With r2SCAN on r2SCAN+rVV10 geometries, we obtain for an N atom (in F4H3MoN2; bonded to H, N and Mo) of the adsorbed product of the step N-MoF5* + N2H4 → N-MoF4(NHNH2)* + HF (earlier: MoF6 binds at N-H and loses F as HF) on β-Si3N4(0001) with 6.0 NH2 and 6.0 NH per nm² (coverage 0.67 per nm²) (remark: the product may have lower forms) a ground-state Bader charge of N of -0.73 e.